Calculated properties

With r2SCAN, we obtain for Y₂ZrO₅ (Cmcm) a mass density of 4.63 g/cm3, a ΔE vs. competing phases of 49 meV/atom and a cohesive energy of 7.32 eV/atom.
Calculations on Zr₆Ni₂N (C2/m) with r2SCAN yield a shear modulus of 54 GPa and a tensile modulus of 142 GPa.
With r2SCAN, we obtain for Ba₃Al₃N₅ (P1̄) a mass density of 5.24 g/cm3, a ΔE vs. competing phases of 42 meV/atom and a cohesive energy of 4.89 eV/atom.
Calculations on Ca₅Sb₂Te₂ (Cmce) with r2SCAN+rVV10 yield a mass density of 4.15 g/cm3, a ΔE vs. competing phases of 33 meV/atom and a cohesive energy of 3.92 eV/atom.